First-principles data

Within HSE12, a (100) slab of strontium molybdate (SrMoO₄) (Cmcm) (d_slab = 11.4 Å) is found to have an electron affinity of 2.7 eV.